Simulation summary

crystal & space group & case & method & remark & result & measured \\
\hline
TiCoSi & Pnma & -2.4% biaxial strain in the (001) plane & LDA & - & D(E) averaged from about 0.4 eV below to about 0.4 eV above E$_{F}$ 0.772 states/eV per atom & - \\
tetragonal SnInAg & P4mm & under 4 GPa & AM05 & - & theoretical bandgap 0.0 eV & - \\
Ti2SiGe & Pmmm & - & rev-vdW-DF2 & - & D(E) averaged from about 0.2 eV below to about 0.2 eV above E$_{F}$ 0.594 states/eV per atom; ⟨v$_{F}$⟩ 3.561 10⁵ m/s & - \\
orthorhombic Cs$_{2}$GeTe$_{2}$ & Ibam & - & AM05 & doubtful: it includes the strain energy of another functional's geometry & ΔH$_{f}$ -0.8 eV/atom & - \\
rhombohedral SrSiF$_{6}$ & R-3 & in the unit cell of SrGeF$_{6}$ & HSE06 & doubtful & theoretical bandgap 9.2 eV & - \\
triclinic Fe$_{2}$Ti$_{2}$Zr$_{2}$As$_{3}$ & P1 & - & HLE17 & - & D(E) averaged from about 0.4 eV below to about 0.4 eV above E$_{F}$ 0.769 states/eV per atom & - \\
trigonal Zn$_{3}$Mg$_{3}$S$_{4}$Se$_{2}$ & P3m1 & +2% uniaxial deformation along [1-100] & r²SCAN50 & - & theoretical minimum direct band gap 5.623 eV & - \\
CrPt5 & Pm & - & PBEsol & - & mean distance d$_{avg}$ of the 12 nearest atoms from the Pt site 2.756 Å & - \\
tetragonal Co$_{4}$Y$_{2}$Si$_{3}$P & P4mm & +2% uniaxial deformation along [110] & HSE06 & - & theoretical bandgap 0.0 eV & - \\
monoclinic Sc$_{2}$Y$_{3}$SiTe$_{5}$ & C2/m & -0.8% (010) biaxial strain & HSE06 & - & mean atomic volume 29 A^3/atom & - \\
orthorhombic Cu$_{3}$AsSe$_{4}$ & Pmn2$_{1}$ & - & HSE06 & - & theoretical bandgap 0.0 eV & Cu3AsSe4 (I-42m): band gap 0.88 eV (298 K) \\
Sr2ZrTaO6 & Fm-3m & - & PBEsol & - & bulk modulus 180 GPa & - \\
cubic TiSc$_{3}$O & Pm-3m & in the unit cell of Sc$_{3}$SnO & HSE06 & doubtful: differences from other cells or methods may come from unequal k-meshes, smearings or other settings & largest local spin magnetic moment μ$_{spin}$ 1.785 μB & - \\
C24H14N2O2Se2 & P21/c & - & LDA & - & mean atomic volume 10 A^3/atom & - \\
orthorhombic Zn$_{4}$Sc$_{3}$Si$_{4}$ & Immm & -3.6% uniaxial deformation along [010] & r2SCAN & - & first-shell Zn bond distance (max.) 2.853 Å; strain averaged over the two transverse directions 1.088 % & - \\
orthorhombic Co$_{5}$Ge$_{3}$ & Cmmm & +1.2% (010) biaxial strain & PBEsol & - & unit-cell edge length a 6.564 Å; lattice constant b 7.431 Å; length of lattice vector c 3.740 Å; D$_{calc}$ 9.331 g/cm³; nearest-neighbor distance averaged over all atoms 2.403 Å; shortest Co nearest-neighbour distance 2.332 Å & - \\